HSE06 on r²SCAN geometries run on non-crystalline In–Ga–Zn oxide with [In]:[Ga]:[Zn] = 4:1:1, In atom (neighbours O at 2.05, 2.14, 2.16 and 2.25 Å; nearest metal In at 3.38 Å; 1.98 Å from the defect) at an O vacancy (charge +1; the missing O was bonded to 2 In and 1 Ga; nearest metals In at 1.9 Å, In at 2.0 Å, Ga at 2.8 Å, In at 3.2 Å and In at 4.0 Å) (remark: a learned potential made the glass; it may ionize in a larger cell; this form is never the stable one in HSE06) finished: N_s↑ − N_s↓ in the atom's PAW sphere = 0.059 electrons, spin-up minus spin-down p occupancy of the atom's PAW sphere = 0.046 electrons, spin-up minus spin-down d occupation in the atom's PAW sphere = 0.008 electrons
rev-vdW-DF2 on r²SCAN+rVV10 geometries run on hydrogenated amorphous silicon carbonitride (SiCN:H) with 39% H (modelled as Si36N22C28H54), reaction Si-C + H2S → Si-SH + H-C of one molecule with one Si-C bond, at one 1.92 Å bond picked for a low transition state, with the attacked Si bonded to 2 N and 2 C, and the leaving C to 1 H and 3 Si at angles of 93°, 102° and 146° to the bond (remark: the same calculation in r2SCAN+rVV10 missed its lab check on reaction energies; the glass is a bond-switching model) finished: reaction energy relative to the gas-phase molecule and the pristine glass (negative = exothermic) = -0.44 eV
DFT-HSE06 run on 3C-SiC (space group F-43m), Ta on Si's site (remark: a further charge may be stable) finished: upper limit of the stable charge-state range = 1 e, lowest thermodynamically stable charge state = 0.00 e
r²SCAN+rVV10 run on W (110), bare, inhibitor layer of methanethiol (bound by MeSH → CH3S* + ½ H2), supercell area of 1.48 nm² (remark: this method missed its lab check on layers' densities and losses; its electronic state is in doubt) finished: saturation uptake per unit area, until sites run out or further molecules gain over 2.0 eV less than the first = 8.1 molecules per nm²
B2GP-PLYP-D3(BJ)//ωB97X-D3(BJ) run on gas-phase dissociative electron attachment e⁻ + Ge(NMe2) → Ge⁻ + NMe2 (remark: not checked against measurements) finished: thermodynamic threshold (T = 0 K) = 2.11 eV
RPBE on rescaled rev-vdW-DF2 geometries run on Zn in place of one Ti atom 1.0 Å below the Si-terminated C54-TiSi2(111) surface, axes a < b < c (remark: the same calculation in rev-vdW-DF2 missed its lab check on pure metals; the clean surface is partly reconstructed) finished: Zn-for-Ti substitution energy vs. solid zinc and titanium = 2.08 eV, impurity segregation energy, E(this site) − E(same site type 4.7 Å deep) = -1.22 eV
DFT (LDA) run on Ca,Mo-codoped polar orthorhombic HfO2 (Pca2₁) with 6.25% Ca and 6.25% Mo on the cation sites, stress-free boundary conditions, one quasirandom Hf28Ca2Mo2O64 simulation cell, whole-cell polarization switching that swaps polar and spacer layers (remark: not checked against measurements) finished: relative energy of the reversed state (initial state = 0, dopants not redistributed) = -3.4 meV per formula unit, c-axis spontaneous polarization, half the polarization change on switching = 56.9 μC cm⁻²
PBEsol on r²SCAN geometries run on Zr-site Ru in amorphous Cu50Zr50, sample mean, one value per site (remark: not checked against measurements; a learned potential made the glass; only 1 site gave a value) finished: E_f of the substitutional defect relative to bulk Ru and bulk Zr = 0.19 eV
r²SCAN+rVV10 run on amorphous Si3N4 surface with 4.3 NH2 nm⁻² and 4.3 NH nm⁻², reaction N-H* + Ru(C6H6)(chd) → N-Ru(C6H6)(chd·H)* (Ru(C6H6)(chd) = (benzene)(1,3-cyclohexadiene)ruthenium) at a full inhibitor layer of acetic acid (bound by AcOH + NH2* → C2H3O2* + NH3; 4.3 per nm²), less one molecule per cell,, supercell area of 1.16 nm² (remark: a spectator ligand has slipped on or left its metal; one patch of a glass that a learned potential made; the slab has a lower form) finished: H–C distance between the reacting atoms in the transition state = 2.49 angstrom, Ru–N distance between the reacting atoms in the transition state = 2.12 angstrom, N–H distance between the reacting atoms in the transition state = 1.49 angstrom, Ru–C distance between the reacting atoms in the transition state = 2.16 angstrom
r²SCAN-D4//ωB97X-D3(BJ) run on the gas-phase dissociative ionization e⁻ + MoCl3(PMe3)2 → MoCl3(PMe3) + PMe3⁺ + 2 e⁻ (remark: not checked against measurements; a ground state's spin is unsure) finished: thermodynamic threshold (T = 0 K) = 8.99 eV
ωB97M-V//PBE0-D3(BJ) run on gas-phase reaction SiMe2(OH)2 → SiMe(OH)2 + Me finished: bond dissociation enthalpy at 298 K = 405.9 kJ/mol, Gibbs free energy of reaction at 298 K and 1 bar = 355 kJ/mol, Gibbs free energy of reaction at 500 K and 1 bar = 319 kJ/mol, Gibbs free energy of reaction at 700 K and 1 bar = 285 kJ/mol
rev-vdW-DF2//r²SCAN+rVV10 run on Ru (0001), bare, reaction Hf(NMe2)4 → Hf(NMe2)3* + NMe2* (Hf(NMe2)4 = tetrakis(dimethylamido)hafnium) at a full inhibitor layer of pyridine (bound by pyridine → pyridine*; 2.5 per nm²), supercell area of 1.57 nm² (remark: not checked against measurements; from a constrained structure, not a true saddle) finished: E_TS − E(separated reactants) = 1.62 eV, activation barrier from the adsorbed state = 2.39 eV, inhibitor-induced shift in transition-state energy (inhibited minus uninhibited surface, each at its best site) = 4.18 eV
ωB97M-V/C-PCM//B3LYP-D4 run on aqueous cleavage of the Ge-Ge bond of GeH3-GeH3 (a cluster model of germanium) by HF2⁻, adduct-free direct pathway, 1 M etchant, 3 added explicit waters (remark: this method missed its lab check; in ωB97M-V/SMD it lies below a neighboring minimum, so is no barrier from that side) finished: Gibbs energy ΔG of transition state 2 (transfer of hydrogen) relative to the infinitely separated reactants at 25 °C = 142.0 kJ/mol
DFT-r2SCAN run on amorphous In-Ga-Zn oxide (In:Ga:Zn = 1:1:4), O atom (of a hydroxyl; neighbours Zn at 1.99 Å (which has 4 O), Zn at 2.04 Å (5 O), Zn at 2.14 Å (5 O); H at 0.984 Å; 0.98 Å from the defect) at interstitial H (charge +1; as a hydroxyl; nearest metals Zn at 2.3 Å, Zn at 2.4 Å, Zn at 2.4 Å, Zn at 2.6 Å and Zn at 2.7 Å) (remark: not checked against measurements; a learned potential made the glass; includes a lasting rearrangement of the glass; without the cell's charged background, about 0.2 eV higher per unit of positive charge; with the core hole its sign may differ) finished: initial-state contribution to the O 1s binding energy shift from the average over O atoms in the defect-free film = 0.54 eV, O 1s BE shift (initial state only, same atom, defective minus pristine) = 0.89 eV
r²SCAN ΔSCF run on c-Si, Zn-Na pair (Zn(Si)–Na(i)), charge -1, atom: Na with 1 Zn at 2.46 Å and 9 Si at 2.54 to 2.81 Å, part of the defect (remark: such values missed their lab check, which had only other elements; one k-point can split like atoms by about 0.3 eV) finished: Na 1s XPS chemical shift vs. interstitial Na (q = +1) = -1.09 eV, initial-state component of the Na 1s XPS chemical shift, referenced to the sodium interstitial in the +1 charge state = -1.08 eV, final-state contribution to the Na 1s core-level shift relative to interstitial Na in charge state +1 = -0.01 eV
ωB97M-V//ωB97X-D3(BJ) run on gas-phase insertion reaction of SiCl2 with MoF5 giving Mo(SiCl2F)F4 (remark: this method missed its lab check on transition metals' reaction enthalpies) finished: Δ_rH(298 K) = -194.2 kJ/mol, Δ_rG(100 °C, 1 bar) = -130.7 kJ/mol, Δ_rG(200 °C, 1 bar) = -113.1 kJ/mol, Δ_rG(300 °C, 1 bar) = -95.5 kJ/mol, Δ_rG(400 °C, 1 bar) = -77.9 kJ/mol
r²SCAN ΔSCF on r²SCAN+rVV10 geometries run on amorphous SiO2 surface with Si-CH3 species at an areal density of 4.1 nm⁻², C atom (in C4F5; bonded to 2 F and C, and to C of the surface) of reacted hexafluorobutadiene (split into C5H3F5 (with CH3 from the slab, with no bond to the surface) and F (on Si)), coverage 0.69 × 10¹⁴ cm⁻² (remark: not checked against measurements; one small patch, and a learned potential made the glass; other products may be lower) finished: C 1s CLS vs. the C site with 2 F and one C as bonded neighbors in gas-phase C4F6 = -0.39 eV, initial-state contribution to the C 1s core-level shift relative to C bonded to 2 F and C in gas-phase C4F6 = -0.20 eV, C 1s final-state shift vs. C with 2 F and one C as nearest neighbors in C4F6 vapor = -0.19 eV
LC-ωPBE-D3(BJ)/SMD//B3LYP-D4 run on aqueous cleavage of the Si-N bond of Si(OSi(OH)3)(OH)2-NHSiH3 (a cluster model of nitride with silica on it) by water, associative pathway in pure water, 3 extra explicit H2O (remark: this method missed its lab check; the change with temperature is unreliable; ωB97M-V's Si-N barriers are far below those from measured etch rates) finished: per-bond log10 TST rate (rate in s⁻¹) in water alone at T = 80 °C = -0.1, per-bond log10 TST rate (rate in s⁻¹) in water alone at T = 160 °C = 0.5
CCSD(T)//PBE0-D3(BJ) run on gas-phase reaction AlEt2Cl → AlHEtCl + C2H4 (remark: not checked against measurements) finished: ΔH_rxn at 298 K = 119.3 kJ/mol
rev-vdW-DF2 run on TiI4* → TiI3* + I* on the Al-terminated Al3Ti(110) surface finished: Ti-I bond length in the transition state (breaking bond) = 3.66 angstrom, magnitude of the imaginary frequency at the transition state in the rigid-slab approximation = 30 cm⁻¹, q_Bader(ads) at the TS = -1.46 e, ΔZPE‡ (forward) = -0.01 eV
DFT-PBEsol run on tetragonal (P42/nmc) ZrO2 with Ce on 6.25% of the cation sites, clamped to the polar phase's (111) plane at +3% biaxial strain, in its own lowest orientation, one quasi-random Zr30Ce2O64 cell (remark: the same calculation in r2SCAN+rVV10 missed its lab check; the tetragonal cell is distorted, and is tetragonal only on average) finished: film energy relative to the polar orthorhombic phase (Pca2_1) film = -5.5 meV per formula unit
r²SCAN+rVV10 run on free-standing (011) slab of monoclinic (P21/c) HfO2 with 8 cation layers, per face and per 37 Å² cell: 1 O exchanged, each for 2 F (remark: not checked against measurements) finished: mean bond length in cation plane 1 from each surface, averaged over both sides = 2.072 angstrom, mean bond length in cation plane 2 from each surface, averaged over both sides = 2.121 angstrom, mean bond length in cation plane 3 from each surface, averaged over both sides = 2.122 angstrom, mean bond length in cation plane 4 from each surface, averaged over both sides = 2.123 angstrom
r²SCAN-D4//ωB97X-D3(BJ) run on reaction IrCl2(OH)(g) + e⁻ → IrCl2(g) + OH⁻(g) (remark: not checked against measurements; a ground state's spin is unsure) finished: thermodynamic threshold (T = 0 K) = 1.08 eV
PBE0-D3(BJ)/SMD//B3LYP-D4 with no outer waters run on aqueous conversion of [Zn(HO2)(OH)(H2O)3] (distorted trigonal bipyramidal, singlet, ligand bound by 1 O, protonated at O) to [Zn(H2O2)(OH)2(H2O)] (tetrahedral, singlet, ligand bound by 1 OH, protonated at O and coordinated O), balanced by liquid water; ligand, in any protonation state: peroxide (remark: not checked against measurements) finished: standard Gibbs free energy change at 25 °C = -1.4 kJ/mol
PBEsol + defect scattering theory run on Mo3Al (space group Pm-3n), substitutional W impurity at the Al site (remark: not checked against measurements) finished: residual resistivity increase per at.% of defects, dilute limit = 36.6 μΩ cm per at.%
one-shot HSE06 on r²SCAN+rVV10 orbitals and geometries run on free-standing (10-10) film of 3 cation layers cut from hexagonal (P-3m1) La2O3, bare slab, Miller indices for a 3.9 × 3.9 × 6.1 Å cell (remark: this method missed its lab check; the k-mesh can miss a band edge) finished: ionization energy from the bulk VBM averaged over both surfaces = 6.21 eV
r²SCAN-D4/SMD//B3LYP-D4 with no outer waters and a literature proton hydration energy run on aqueous equilibrium [ReO3(OH)(H2O)] + Cl⁻ + H⁺ ⇌ [ReO3Cl(H2O)2] (remark: not checked against measurements, and ωB97M-V/SMD's mean absolute error on binding constants is 8.1 log units) finished: log10(K_eq) at T = 25 °C = 2.2
r²SCAN+rVV10 run on Cu (111), bare, reaction [CH3O3S]* + Ru(EtCp)2 → EtCp* + [CH3O3S]Ru(EtCp) (Ru(EtCp)2 = bis(ethylcyclopentadienyl)ruthenium) at a full inhibitor layer of methanesulfonic acid (bound by MeSO3H → CH3SO3* + ½ H2; 5.4 per nm²), supercell area of 1.48 nm² (remark: not checked against measurements; a higher saddle may lie on the way; a surface atom is drawn up, over an unknown barrier; an inhibitor lifts off the surface, over an unknown barrier; from a constrained structure, not a true saddle; the reference layer relaxed to a lower form; the true top may be higher) finished: E_TS − E(separated reactants) = 3.54 eV, activation barrier from the adsorbed state = 4.20 eV
r²SCAN+rVV10 run on H-free a-SiO_xC_y with 9 at.% C (cell composition Si42C10O64), one NO molecule (remark: not checked against measurements; the glass is a bond-switching model; the search can miss sites where the gas takes an electron or reacts; in some cells what the saddle joins is unconfirmed, or the top is approximate, as no saddle converged, or the barrier is only a lower bound for its path) finished: energy barrier for permeation from the gas phase to the highest saddle point on the most favourable path through the glass, median across 5 simulation cells = 0.27 eV, permeation barrier including zero-point energy, from the gas phase to the top of the easiest path through the glass (median over 5 cells) = 0.32 eV, median migration energy E_m of 5 model cells (deepest site to the peak of the lowest-barrier path across the glass) = 0.65 eV, diffusion barrier including zero-point energy, from the lowest-energy site to the top of the easiest path through the glass (median over 5 cells) = 0.67 eV
DFT-PBEsol run on lanthanum and niobium co-doped tetragonal-phase ZrO2 (P42/nmc), at 3.12% and 3.12% of cation sites, respectively, fully relaxed, single Zr30LaNbO64 SQS (remark: not checked against measurements) finished: ε_∞ (mean) = 5.60
HSE06 ΔSCF run on (111)Si/SiO2 structure, Si atom (bonded to 4 O at 1.58 to 1.65 Å; 3.1 Å from the defect's centre; 4.7 Å into the amorphous SiO2 from the interface) at interstitial H (charge +1; 5.1 Å into the amorphous SiO2 from the interface) in a stack (remark: atoms' shifts narrowly missed their lab check; one small model of the interface; the frozen core made Si's shifts 12% too large in test molecules) finished: Si 2p BE shift vs. the same atom without the defect = 0.77 eV
ωB97M-V//ωB97X-D3(BJ) run on gas-phase dissociation HfCpF2⁻ → HfCpF + F⁻ (remark: not checked against measurements; spin-contaminated) finished: D(0 K) = 3.82 eV